A Cu atom occupying a Si lattice site (Cu_Si) in 3C-SiC (3C polytype, charge -1, spin 1, about C3v symmetry, nucleus: Si with 4 C at 1.86 to 1.90 Å, 3.06 Å from the atom with the most spin, mean of 6 alike) was studied in PBEsol on HSE06 geometries (remark: the isotropic part lacks core polarization), where its ²⁹Si Fermi contact term equals 2.36 MHz and its axial component b of the ²⁹Si hyperfine tensor (A∥ = a + 2b) equals -0.61 MHz.